{"compound": "Ag2Cu7", "space_group": "P-31m, no. 162", "system": "neutral copper vacancy defect (next to 6 Ag and 6 Cu), Ag-rich environment, 27 atoms per supercell", "method": "r²SCAN", "defect formation energy [eV]": 0.67}
{"compound": "Zr2RuGa8", "space_group": "P4/mmm", "system": "neutral Ru vacancy, 44-atom cell, from the pure elements", "method": "DFT-LDA", "remark": "doubtful: it includes the strain energy of another functional's geometry", "defect formation energy [eV]": 1.59}
{"compound": "Pt5S4Se5Te", "space_group": "P3m1, no. 156", "system": "neutral sulfur on the platinum site (site 4 of 5), 45-site supercell, all Δμ = 0 relative to the elemental phases", "method": "rVV10", "defect formation energy [eV]": 1.68}
{"compound": "Ag2ZnAsS4", "space_group": "I-4, no. 82", "system": "neutral silver vacancy defect (site 1 of 2), 32-site supercell, all Δμ = 0 relative to the elemental phases", "method": "GGA-PBEsol", "defect formation energy [eV]": 0.28}
{"compound": "MgPd6Ag5", "space_group": "C2/m, no. 12", "system": "neutral palladium vacancy defect (next to 6 Ag, 2 Mg and 4 Pd), 36-site supercell, all Δμ = 0 relative to the elemental phases", "method": "HSE", "remark": "doubtful: it includes the strain energy of another functional's geometry", "defect formation energy [eV]": 1.20}
{"compound": "silver astatide", "space_group": "F-43m, no. 216", "system": "neutral silver vacancy defect, At-rich environment, 32 atoms per supercell", "method": "rev-vdW-DF2", "remark": "doubtful: it includes the strain energy of another functional's geometry", "defect formation energy [eV]": -0.37}
{"compound": "WPt6In", "space_group": "P4/mmm, no. 123", "system": "neutral platinum vacancy defect (next to 4 In and 8 Pt), 32-site supercell, all Δμ = 0 relative to the elemental phases", "method": "r2SCAN+SOC", "remark": "doubtful: it includes the strain energy of another functional's geometry", "defect formation energy [eV]": 0.66}
{"compound": "VPd2Zn", "space_group": "P4/mmm, no. 123", "system": "neutral zinc vacancy defect, 32-site supercell, all Δμ = 0 relative to the elemental phases", "method": "PET-OMAD-S (machine-learned potential)", "defect formation energy [eV]": 1.50}
{"compound": "Pd6AuZn", "space_group": "P4/mmm, no. 123", "system": "neutral palladium on the gold site, 32-site supercell, all Δμ = 0 relative to the elemental phases", "method": "MACE-MPA-0 (machine-learned potential)", "defect formation energy [eV]": 0.18}
{"compound": "Ag3GaAl2", "space_group": "Pmmn, no. 59", "system": "neutral aluminum vacancy defect, 24-site supercell, all Δμ = 0 relative to the elemental phases", "method": "PET-OMat-S (machine-learned potential)", "defect formation energy [eV]": 0.47}
{"compound": "Hg2Zn3Se4Te", "space_group": "R3m, no. 160", "system": "neutral zinc vacancy defect (next to 4 Se), 40-site supercell, all Δμ = 0 relative to the elemental phases", "method": "OFR2", "remark": "doubtful: it includes the strain energy of another functional's geometry", "defect formation energy [eV]": 2.86}
{"compound": "neptunium trihydride", "space_group": "P-3m1, no. 164", "system": "neutral interstitial nitrogen atom, H-rich environment, 48 atoms per supercell", "method": "r²SCAN", "remark": "doubtful: it includes the strain energy of another functional's geometry", "defect formation energy [eV]": -1.68}
{"compound": "InAl5P3As3", "space_group": "P3m1, no. 156", "system": "neutral phosphorus vacancy defect (site 2 of 3), 36-site supercell, all Δμ = 0 relative to the elemental phases", "method": "HSE", "remark": "doubtful: it includes the strain energy of another functional's geometry", "defect formation energy [eV]": 1.71}
{"compound": "Cs2MgPb", "space_group": "Cmcm", "system": "neutral Cs vacancy, 32-atom cell, from the pure elements", "method": "r²SCAN", "defect formation energy [eV]": 1.17}
{"compound": "Ti2TaNbC2", "space_group": "P3m1, no. 156", "system": "neutral niobium vacancy defect (site 1 of 2), 48-site supercell, all Δμ = 0 relative to the elemental phases", "method": "HSE", "remark": "doubtful: it includes the strain energy of another functional's geometry", "defect formation energy [eV]": 5.77}
{"compound": "silver antimony ditelluride", "space_group": "P-3m1, no. 164", "system": "neutral silver on the antimony site (site 2 of 2), 36-site supercell, all Δμ = 0 relative to the elemental phases", "method": "GGA-PBEsol", "defect formation energy [eV]": -0.20}
{"compound": "VIr8", "space_group": "I4/mmm, no. 139", "system": "neutral vanadium on the iridium site (next to 11 Ir and 1 V), V-rich environment, 27 atoms per supercell", "method": "r²SCAN", "defect formation energy [eV]": -1.43}
{"compound": "Hf2Sn2S5Te3", "space_group": "Cm, no. 8", "system": "neutral tellurium vacancy defect (4-fold site), 36-site supercell, all Δμ = 0 relative to the elemental phases", "method": "GGA-PBEsol", "defect formation energy [eV]": 0.53}
{"compound": "Pd3Cu3Sn2", "space_group": "Pmm2, no. 25", "system": "neutral palladium vacancy defect (site 2 of 2), 32-site supercell, all Δμ = 0 relative to the elemental phases", "method": "r²SCAN", "defect formation energy [eV]": 1.03}
{"compound": "Ir3InAl2", "space_group": "P4/mmm, no. 123", "system": "neutral iridium on the aluminum site, 24-site supercell, all Δμ = 0 relative to the elemental phases", "method": "r2SCAN-L", "remark": "doubtful: it includes the strain energy of another functional's geometry", "defect formation energy [eV]": 3.57}
{"compound": "Au2Ag7InSn2", "space_group": "P3m1, no. 156", "system": "neutral interstitial nitrogen atom, 48-site supercell, all Δμ = 0 relative to the elemental phases", "method": "r²SCAN", "defect formation energy [eV]": 1.83}
{"compound": "La6IrTe2", "space_group": "P31m, no. 157", "system": "neutral lanthanum interstitial, 27-site supercell, all Δμ = 0 relative to the elemental phases", "method": "r2SCAN+D3(BJ)", "defect formation energy [eV]": 2.29}
{"compound": "Hf3PtS8", "system": "neutral hafnium vacancy defect (site 1 of 2) in a sheet, 36-site supercell, all Δμ = 0 relative to the elemental phases", "method": "r²SCAN", "defect formation energy [eV]": 10.10}
{"compound": "Mg2NiAl3", "space_group": "P63/mmc, no. 194", "system": "neutral magnesium vacancy defect, 36-site supercell, all Δμ = 0 relative to the elemental phases", "method": "MACE-MPA-0 (machine-learned potential)", "defect formation energy [eV]": 1.15}